Simulation summary

Within hybrid DFT (HSE06), Cs2PbBrI3 (space group Immm) is found to have a calculated band gap of 2.51 eV.
Within hybrid DFT (HSE06), a (100)-oriented film of BaAu4As2 (slab thickness of about 12 Å, surface indexed in the ordered cell) is found to have a calculated band gap of 0.00 eV.